DFT results

[r²SCAN with HSE06 band edges] ordered Mg0.75Cd0.125Zn0.125O [#123], Mg vacancy, 1a site (0, 0, 0), most favorable growth conditions for the defect: formation energy for E_F in the middle of the band gap = -0.73 eV
[r²SCAN+rVV10 with HSE06 band edges] Ag3NbSe2S2 [#35], Se vacancy, under the most favorable growth conditions for the defect: formation energy for E_F in the middle of the band gap = 2.39 eV